DFT results

At the TM level, Se-site S in HfSeTe (space group No. 12) (1 in 12) shows a density of states N(E) averaged over approximately EF ± 0.4 eV of 0.151 states/eV per atom.
At the DFT-r2SCAN level, a neutral Ag vacancy (9-fold site) in Sc₃Ag₄Ge₂ (space group No. 157) (27-atom cell) shows a mean outward relaxation of the nearest neighbours around the defect of -0.212 Å and a largest displacement magnitude among host-lattice atoms of 0.420 Å.
According to DFT-PBEsol, the (001) surface of CoNiSi (space group Pnma) (10.5 Å film) has a workfunction of 4.74 eV.
According to WC, W-site Ta (next to 6 Se) in a sheet of W₂Mo₃S₂Se₈ (25% Ta) has a workfunction of 5.41 eV.
According to DFT-r2SCAN, Se-site Ge (site 3 of 3) in wurtzite-stannite copper zinc silicon selenide (1 in 16) has a theoretical largest gap near EF of 0.668 eV and a theoretical E_LUMO − E_HOMO of 0.084 eV. In experiments on undoped Cu2ZnSiSe4 (wurtz-stannite, Pmn21), the band gap is 2.2 eV (indirect, E parallel to c, extrapolated to 0 K).
At the r2SCAN+rVV10 level, Cd substituting for Ag (next to 12 Ag) in NiAg7 (space group Fm-3m) (1 in 28) shows a substitutional energy of -0.19 eV.
At the DFT-HSE06 level, Cu-site Li in Ca₄Cu (space group No. 221) (1 in 8) (remark: doubtful: it includes the strain energy of another functional's geometry) shows a substitutional energy of 0.80 eV.
According to DFT-r2SCAN, Au-site Ca in L12 AuCu₃ (1 in 8) has a density of states N(E) averaged over approximately EF ± 0.4 eV of 0.296 states/eV per atom.